Computed values

| crystal | case | method | remark | result |
|---|---|---|---|---|
| bare GaN(10-10) | surface Ga atom (bonded to 3 N, and to I of the adsorbate; 0.2 Å below the adsorbate-free surface's top heavy atom; one of 2 alike) beside intact adsorbed SiH2I2, coverage 1.01 per nm² | PBEsol ΔSCF on r2SCAN+rVV10 geometries | its lab check passed, but had no case like this; its calibration, in a metal, may not carry over; at best metastable, as a reacted form is lower | core-level Ga 2p3/2 binding energy (from the vacuum level of the adsorbate-free surface, calibrated to one measured line) 1121.98 eV |
| the transition state of the gas-phase ligand exchange W(CH3)6 + GeH4 → WH(CH3)5 + GeH3CH3 | singlet path | ωB97X-D3(BJ) | - | Ge-C distance (forming bond) 2.13 Å; Ge-C Mayer bond order (forming bond) 0.70 |